First-principles data

[r²SCAN] BaPb2S3 (space group P-3m1), Pb_S^{0} (next to 6 Pb), 24-atom supercell: total spin moment per cell = 2 μ_B